First-principles data

VIr2 (space group I41/amd), (112) surface; DFT-r2SCAN; surface formation energy 2.92 J m-2
La12Y11ScO24(O2)12 (space group Cm), (100) surface; DFT-r2SCAN; surface formation energy 0.95 J m-2
K2TeBr2Cl4 (space group P21/c), (10-1) surface; r2SCAN+rVV10; surface formation energy 0.17 J m-2
triclinic RuGa15Bi8P8 (space group P1), (100) face; DFT-r2SCAN; surface formation energy 0.64 J m-2